| Compound | Symmetry | Theory | Cr-site V_zz [×10²¹ V/m²] | Asymmetry parameter of the electric field gradient at Cr | abs(C_Q) for Cr [MHz] | Highest nuclear quadrupole resonance frequency of chromium [MHz] | Fe-site V_zz [×10²¹ V/m²] | Asymmetry parameter of the electric field gradient at Fe |
|---|---|---|---|---|---|---|---|---|
| monoclinic Ir8FeCr2 | C2/m | r2SCAN meta-GGA | -0.95 | 0.27 | 3.46 | 1.75 | -1.07 | 0.40 |